DFT results

With TM, we obtain for In_Ga (site 2 of 2) in D022 Ga3Hf [I4/mmm, tetragonal] (1 out of 27) a density of states within about 0.4 eV of the Fermi level of 0.272 states/eV per atom.
With hybrid DFT (HSE06), we obtain for Ti_Zr in intermetallic Zr6PtPd [Pm-3, cubic] (1 out of 24) a density of states within about 0.4 eV of the Fermi level of 0.811 states/eV per atom.
Calculations on a neutral O vacancy in CaLa2InO [P4/mmm] (30-atom cell) with DFT (PBEsol) yield a density of states within about 0.4 eV of the Fermi level of 0.688 states/eV per atom.
Calculations on CaMg4Ge3 (calcium magnesium germanide) [P4/mmm, tetragonal] with vdW-DF3-opt1 yield a density of states within about 0.4 eV of the Fermi level of 0.209 states/eV per atom.
With r2SCAN+SOC, we obtain for Pd_Ag in intermetallic Ni4AgIn [F-43m, cubic] (1 out of 4) (remark: not the ground state; doubtful) a density of states within about 0.4 eV of the Fermi level of 0.996 states/eV per atom.
Calculations on GaS4Se2Ta4Te2 [Imm2, orthorhombic] with r2SCAN+SOC yield a density of states within about 0.4 eV of the Fermi level of 0.299 states/eV per atom.
With DFT (PBEsol), we obtain for Ge6PbSi [I-4, tetragonal] a density of states within about 0.4 eV of the Fermi level of 0.070 states/eV per atom and an energy of mixing from SiGe3 and PbGe3 in the I-42d structure of 23.35 meV/atom.
Calculations on V_Hf⁰ in intermetallic Hf3Zr3NiBi2 [P31m, trigonal] (27-atom supercell) with DFT (r2SCAN) yield a density of states within about 0.4 eV of the Fermi level of 0.741 states/eV per atom.
Calculations on intermetallic Ba2Pd3AgIn4 [C222, orthorhombic] with r2SCAN+rVV10 yield a density of states within about 0.4 eV of the Fermi level of 0.547 states/eV per atom.
Calculations on Sc_Y in BaY2S3 (barium yttrium sulfide) [P-3m1, trigonal] (1 out of 8) with BEEF-vdW yield a density of states within about 0.4 eV of the Fermi level of 0.414 states/eV per atom.
Calculations on NbVMo8Si6 (niobium vanadium molybdenum silicide) [C2, monoclinic] with r2SCAN+SOC yield a density of states within about 0.4 eV of the Fermi level of 0.599 states/eV per atom.
With mTASK, we obtain for V_Yb⁰ in MnS4Yb2 thiospinel (28-atom supercell) (remark: 4f moments left out) a density of states within about 0.4 eV of the Fermi level of 0.241 states/eV per atom, a spin polarisation near the Fermi level of 99.82 %, a net spin moment of the cell of 17 μB and a largest spin moment on one atom of 4.446 μB.
With r2SCAN+SOC, we obtain for intermetallic CaMg4Au2 [P4_2/mnm, tetragonal] a density of states within about 0.4 eV of the Fermi level of 0.403 states/eV per atom.
With r2SCAN+D3(BJ)-ATM, we obtain for GeSi3Ti4 [P2/m, monoclinic] a density of states within about 0.4 eV of the Fermi level of 0.526 states/eV per atom.
With DFT (PBEsol), we obtain for V_Ca⁰ in CsCl-type CaPd [Pm-3m, cubic] (32-atom supercell) a density of states within about 0.4 eV of the Fermi level of 0.405 states/eV per atom.
With DFT (r2SCAN), we obtain for Li_i⁰ in intermetallic LaYBi2 [R-3m, rhombohedral] (28-atom supercell) a density of states within about 0.4 eV of the Fermi level of 0.167 states/eV per atom.
With DFT (r2SCAN), we obtain for Ca substituting for Sr in Sr2AuZn4Ge3 [C222] (1 in 6) a density of states within about 0.4 eV of the Fermi level of 0.276 states/eV per atom.
Calculations on Sc_Mg⁰ (site 1 of 3) in intermetallic CaMg5Sc4 [P4/mmm, tetragonal] (40-atom supercell) with hybrid DFT (HSE06) yield a density of states within about 0.4 eV of the Fermi level of 0.783 states/eV per atom.
With DFT (PBEsol), we obtain for Hf_Au⁰ in intermetallic HfNbAu [P4/nmm, tetragonal] (24-atom supercell) a density of states within about 0.4 eV of the Fermi level of 0.828 states/eV per atom.
Calculations on Al_Mn (4-fold site) in CuMn5S8 (copper manganese sulfide) [I-4m2, tetragonal] (1 out of 10) with DFT (PBEsol) yield a density of states within about 0.4 eV of the Fermi level of 0.600 states/eV per atom, a spin polarisation near the Fermi level of -53.69 %, a net spin moment of the cell of 12.22 μB and a largest spin moment on one atom of 3.418 μB.
With hybrid DFT (HSE06), we obtain for Nb_Hf in intermetallic HfRhCuAl [F-43m, cubic] (1 out of 8) a density of states within about 0.4 eV of the Fermi level of 0.452 states/eV per atom.
With hybrid DFT (HSE06), we obtain for O_i⁰ in Pb3CdSn2Te6 (lead cadmium tin telluride) [Pm, monoclinic] (24-atom supercell) a density of states within about 0.4 eV of the Fermi level of 0.290 states/eV per atom.
Calculations on V_Sn⁰ (site 2 of 2) in intermetallic Pt12GaSn3 [P4/mmm, tetragonal] (32-atom supercell) with DFT (PBEsol) yield a density of states within about 0.4 eV of the Fermi level of 0.555 states/eV per atom.
With hybrid DFT (HSE06), we obtain for Ru_Rh (site 2 of 3) in Sr2Rh4InAs3 (strontium rhodium indium arsenide) [C222, orthorhombic] (1 out of 12) a density of states within about 0.4 eV of the Fermi level of 0.389 states/eV per atom.